Simulation summary

r2SCAN+rVV10 with HSE06 band edges run on Rh (110) deposited on hexagonal BN (0001) (remark: this method failed a lab check: a barrier's change between two metals on one substrate) finished: Schottky barrier to the conduction band = 2.51 eV, Schottky barrier to the valence band = 3.01 eV
r2SCAN+rVV10 with HSE06 band edges run on Pnma PdSi(101) on Fm-3m CaO(100) (remark: this method failed a lab check: a barrier's change between two metals on one substrate) finished: Schottky barrier to the conduction band = 2.62 eV, Schottky barrier to the valence band = 2.69 eV
r2SCAN+rVV10 with HSE06 band edges run on NdGa2 (0001) deposited on Ge2As2Te5 (0001) (remark: this method failed a lab check: a barrier's change between two metals on one substrate; 4f levels left out) finished: Schottky barrier to the conduction band = -0.167 eV, Schottky barrier to the valence band = 0.618 eV
r2SCAN+rVV10 with HSE06 band edges run on Bi4Se3 (0001) deposited on Cu2CdSnTe4 (101) (remark: this method failed a lab check: a barrier's change between two metals on one substrate) finished: Schottky barrier to the conduction band = 0.368 eV, Schottky barrier to the valence band = 0.144 eV
r2SCAN+rVV10 with HSE06 band edges run on Pm-3m NiAl(110) on P43212 ZnP2(001) (remark: this method failed a lab check: a barrier's change between two metals on one substrate) finished: Schottky barrier to the conduction band = 0.983 eV, Schottky barrier to the valence band = 1.14 eV
r2SCAN+rVV10 with HSE06 band edges run on RuAl (110)/baddeleyite-structured HfO2 (001) finished: Schottky barrier to the conduction band = 1.77 eV
r2SCAN+rVV10 with HSE06 band edges run on ML MoSe2 contacted by Pt (100) (remark: this method failed a lab check: a barrier's change between two contacts, against spectra) finished: Schottky barrier to the conduction band = 0.981 eV, Schottky barrier to the valence band = 0.824 eV
r2SCAN+rVV10 with HSE06 band edges run on WN (0001) deposited on GdGaO3 (100) (remark: this method failed a lab check: a barrier's change between two metals on one substrate; 4f levels left out) finished: Schottky barrier to the conduction band = 1.90 eV, Schottky barrier to the valence band = 3.92 eV
r2SCAN+rVV10 with HSE06 band edges run on monolayer phosphorene on MoSi2(110) (remark: this method failed a lab check: a barrier's change between two contacts, against spectra) finished: Schottky barrier to the conduction band = 0.524 eV, Schottky barrier to the valence band = 0.994 eV
r2SCAN+rVV10 with HSE06 band edges run on Pd (100) deposited on LaSF (001) (remark: this method failed a lab check: a barrier's change between two metals on one substrate) finished: Schottky barrier to the conduction band = -0.00942 eV, Schottky barrier to the valence band = 2.36 eV
r2SCAN+rVV10 with HSE06 band edges run on TaRu (101) deposited on Cu2SiSe3 (010) (remark: this method failed a lab check: a barrier's change between two metals on one substrate) finished: Schottky barrier to the conduction band = 0.331 eV, Schottky barrier to the valence band = 1.08 eV
r2SCAN+rVV10 with HSE06 band edges run on Th (111) deposited on SiC2N4 (111) (remark: this method failed a lab check: a barrier's change between two metals on one substrate) finished: Schottky barrier to the conduction band = 2.04 eV, Schottky barrier to the valence band = 3.52 eV